Simulation summary

compound & case & functional & remark & log10(r$_{net}$ / s⁻¹) per site at 150 °C, competing reactions neglected & log10(r$_{net}$ / s⁻¹) per site at 250 °C, competing reactions neglected & log10(r$_{net}$ / s⁻¹) per site at 350 °C, competing reactions neglected & log10(r$_{net}$ / s⁻¹) per site at 450 °C, competing reactions neglected \\
\hline
amorphous SiO2 with 4.1 OH per nm² & reaction O-H* + acetone → O-(acetone·H)*, 1.45 nm² cell, gas at 10 Pa & transition-state theory on optB88-vdW//r2SCAN+rVV10 & r2SCAN+rVV10 missed its lab check on sticking probabilities; one patch of a glass that a learned potential made; the product can fall back, so it assumes a further step that takes 1 s; the slab has a lower form & -10.6 & -10.4 & -11.1 & -11.6 \\